Calculated properties

gaseous TaCl5(CO), name: carbonylpentachlorotantalum
functional: binary-encounter-Bethe (BEB) theory on G0W0 levels//ωB97X-D3(BJ)
remark: not checked against measurements
total electron impact ionisation cross-section at 12 eV: 0.244 Å²
total electron impact ionisation cross-section at 15 eV: 3.12 Å²
total electron impact ionisation cross-section at 20 eV: 8.92 Å²
total electron impact ionisation cross-section at 30 eV: 16.8 Å²
total electron impact ionisation cross-section at 50 eV: 22.9 Å²
total electron impact ionisation cross-section at 70 eV: 24.0 Å²

gaseous InMeCl2, name: dichloro(methyl)indium
functional: binary-encounter-Bethe (BEB) theory on G0W0 levels//ωB97X-D3(BJ)
remark: not checked against measurements
total electron impact ionisation cross-section at 12 eV: 0.268 Å²
total electron impact ionisation cross-section at 15 eV: 2.13 Å²
total electron impact ionisation cross-section at 20 eV: 5.53 Å²
total electron impact ionisation cross-section at 30 eV: 9.88 Å²
total electron impact ionisation cross-section at 50 eV: 13.4 Å²
total electron impact ionisation cross-section at 70 eV: 14.1 Å²

gaseous CCl3I, name: trichloroiodomethane
functional: binary-encounter-Bethe (BEB) theory on G0W0 levels//ωB97X-D3(BJ)
remark: not checked against measurements
total electron impact ionisation cross-section at 12 eV: 0.738 Å²
total electron impact ionisation cross-section at 15 eV: 3.20 Å²
total electron impact ionisation cross-section at 20 eV: 7.33 Å²
total electron impact ionisation cross-section at 30 eV: 12.7 Å²
total electron impact ionisation cross-section at 50 eV: 16.7 Å²
total electron impact ionisation cross-section at 70 eV: 17.1 Å²

gaseous ZnClBr, name: bromochlorozinc
functional: binary-encounter-Bethe (BEB) theory on G0W0 levels//ωB97X-D3(BJ)
remark: not checked against measurements
total electron impact ionisation cross-section at 12 eV: 0.185 Å²
total electron impact ionisation cross-section at 15 eV: 1.73 Å²
total electron impact ionisation cross-section at 20 eV: 4.14 Å²
total electron impact ionisation cross-section at 30 eV: 7.31 Å²
total electron impact ionisation cross-section at 50 eV: 9.76 Å²
total electron impact ionisation cross-section at 70 eV: 10.2 Å²

gaseous Si(SiMe3)Cl3, name: trichloro(trimethylsilyl)silane
functional: binary-encounter-Bethe (BEB) theory on G0W0 levels//ωB97X-D3(BJ)
remark: not checked against measurements
total electron impact ionisation cross-section at 12 eV: 0.482 Å²
total electron impact ionisation cross-section at 15 eV: 3.32 Å²
total electron impact ionisation cross-section at 20 eV: 9.86 Å²
total electron impact ionisation cross-section at 30 eV: 18.6 Å²
total electron impact ionisation cross-section at 50 eV: 25.1 Å²
total electron impact ionisation cross-section at 70 eV: 26.0 Å²

gaseous SiMe3Br, name: bromotrimethylsilane
functional: binary-encounter-Bethe (BEB) theory on G0W0 levels//ωB97X-D3(BJ)
remark: not checked against measurements
total electron impact ionisation cross-section at 12 eV: 0.600 Å²
total electron impact ionisation cross-section at 15 eV: 2.60 Å²
total electron impact ionisation cross-section at 20 eV: 6.92 Å²
total electron impact ionisation cross-section at 30 eV: 12.6 Å²
total electron impact ionisation cross-section at 50 eV: 16.7 Å²
total electron impact ionisation cross-section at 70 eV: 17.2 Å²

gaseous GaH2Cl, name: chlorodihydridogallium
functional: binary-encounter-Bethe (BEB) theory on G0W0 levels//ωB97X-D3(BJ)
remark: not checked against measurements
total electron impact ionisation cross-section at 12 eV: 0.0998 Å²
total electron impact ionisation cross-section at 15 eV: 1.17 Å²
total electron impact ionisation cross-section at 20 eV: 3.01 Å²
total electron impact ionisation cross-section at 30 eV: 5.30 Å²
total electron impact ionisation cross-section at 50 eV: 7.01 Å²
total electron impact ionisation cross-section at 70 eV: 7.29 Å²

gaseous HfClBr3, name: tribromochlorohafnium
functional: binary-encounter-Bethe (BEB) theory on G0W0 levels//ωB97X-D3(BJ)
remark: not checked against measurements
total electron impact ionisation cross-section at 12 eV: 0.344 Å²
total electron impact ionisation cross-section at 15 eV: 3.67 Å²
total electron impact ionisation cross-section at 20 eV: 8.93 Å²
total electron impact ionisation cross-section at 30 eV: 15.1 Å²
total electron impact ionisation cross-section at 50 eV: 19.3 Å²
total electron impact ionisation cross-section at 70 eV: 19.7 Å²

gaseous SiEt(OMe)3, name: ethyltrimethoxysilane
functional: binary-encounter-Bethe (BEB) theory on G0W0 levels//ωB97X-D3(BJ)
remark: not checked against measurements
total electron impact ionisation cross-section at 12 eV: 0.381 Å²
total electron impact ionisation cross-section at 15 eV: 2.26 Å²
total electron impact ionisation cross-section at 20 eV: 7.12 Å²
total electron impact ionisation cross-section at 30 eV: 14.7 Å²
total electron impact ionisation cross-section at 50 eV: 21.3 Å²
total electron impact ionisation cross-section at 70 eV: 23.0 Å²

gaseous BMe2(tBu), name: (tert-butyl)dimethylborane
functional: binary-encounter-Bethe (BEB) theory on G0W0 levels//ωB97X-D3(BJ)
remark: not checked against measurements
total electron impact ionisation cross-section at 12 eV: 0.385 Å²
total electron impact ionisation cross-section at 15 eV: 2.28 Å²
total electron impact ionisation cross-section at 20 eV: 7.17 Å²
total electron impact ionisation cross-section at 30 eV: 14.1 Å²
total electron impact ionisation cross-section at 50 eV: 19.5 Å²
total electron impact ionisation cross-section at 70 eV: 20.5 Å²

gaseous TiF4(PH3), name: tetrafluoro(phosphine)titanium
functional: binary-encounter-Bethe (BEB) theory on G0W0 levels//ωB97X-D3(BJ)
remark: not checked against measurements
total electron impact ionisation cross-section at 12 eV: 0.0416 Å²
total electron impact ionisation cross-section at 15 eV: 0.368 Å²
total electron impact ionisation cross-section at 20 eV: 2.66 Å²
total electron impact ionisation cross-section at 30 eV: 6.56 Å²
total electron impact ionisation cross-section at 50 eV: 10.3 Å²
total electron impact ionisation cross-section at 70 eV: 11.7 Å²

gaseous SbFBr2, name: dibromofluoroantimony
functional: binary-encounter-Bethe (BEB) theory on G0W0 levels//ωB97X-D3(BJ)
remark: not checked against measurements
total electron impact ionisation cross-section at 12 eV: 0.550 Å²
total electron impact ionisation cross-section at 15 eV: 2.59 Å²
total electron impact ionisation cross-section at 20 eV: 5.87 Å²
total electron impact ionisation cross-section at 30 eV: 10.0 Å²
total electron impact ionisation cross-section at 50 eV: 13.0 Å²
total electron impact ionisation cross-section at 70 eV: 13.4 Å²

gaseous InF2(NH2), name: amidodifluoroindium
functional: binary-encounter-Bethe (BEB) theory on G0W0 levels//ωB97X-D3(BJ)
remark: not checked against measurements
total electron impact ionisation cross-section at 12 eV: 0.0997 Å²
total electron impact ionisation cross-section at 15 eV: 0.595 Å²
total electron impact ionisation cross-section at 20 eV: 2.19 Å²
total electron impact ionisation cross-section at 30 eV: 4.75 Å²
total electron impact ionisation cross-section at 50 eV: 7.60 Å²
total electron impact ionisation cross-section at 70 eV: 8.67 Å²

gaseous SnCl4(py), name: tetrachloro(pyridine)tin
functional: binary-encounter-Bethe (BEB) theory on G0W0 levels//ωB97X-D3(BJ)
remark: not checked against measurements
total electron impact ionisation cross-section at 12 eV: 0.677 Å²
total electron impact ionisation cross-section at 15 eV: 4.57 Å²
total electron impact ionisation cross-section at 20 eV: 11.5 Å²
total electron impact ionisation cross-section at 30 eV: 21.2 Å²
total electron impact ionisation cross-section at 50 eV: 28.8 Å²
total electron impact ionisation cross-section at 70 eV: 30.1 Å²

gaseous GeFI3, name: fluorotriiodogermane
functional: binary-encounter-Bethe (BEB) theory on G0W0 levels//ωB97X-D3(BJ)
remark: not checked against measurements
total electron impact ionisation cross-section at 12 eV: 1.68 Å²
total electron impact ionisation cross-section at 15 eV: 5.19 Å²
total electron impact ionisation cross-section at 20 eV: 10.1 Å²
total electron impact ionisation cross-section at 30 eV: 15.9 Å²
total electron impact ionisation cross-section at 50 eV: 19.4 Å²
total electron impact ionisation cross-section at 70 eV: 19.4 Å²